wurtzite AlP (space group P63mc), (10-10) surface, 10.0 Å film | DFT-LDA | electron affinity χ 4.06 eV
Hf$_2$TiSnS$_8$ (hafnium titanium tin sulfide) (space group Pm, No. 6), nanosheet, 2 ML | PBE+D3(BJ) (remark: doubtful) | ionization potential (IP) 6.38 eV
zinc-blende SiGe (space group F-43m), (110) surface, 15.8 Å film, hydrogen-capped | GGA-PBE | surface formation energy with respect to the bulk and H$_2$ molecules 0.230 J m-2
BiSbSeTe$_2$ (space group R3m, No. 160), nanosheet, 3 ML | PBE+D3(BJ) | cleavage energy E$_{cl}$ 0.45 J m-2
InGa$_2$AsSb$_2$ (space group P3m1, No. 156), (11$\bar{2}$0) surface plane, 8.8 Å thick film | BLYP | ionization potential (IP) 4.33 eV
ordered YOBr$_{0.75}$Cl$_{0.25}$ (space group I4mm, No. 107) | GGA-PBE | formation energy from the elements -3.01 eV/atom
ordered Al$_{0.5}$Ga$_{0.5}$N (space group R$\bar{3}$m, No. 166), neutral N vacancy defect, calculated in a cell of 28 atoms | WC | calculated widest band gap in the vicinity of the Fermi level 1.867 eV | calculated energy of the lowest unoccupied state relative to the highest occupied state 0.000 eV
FePd (space group R-3m), (11-20) surface, 6.8 Å film | GGA-PBE | specific surface energy 1.68 J m-2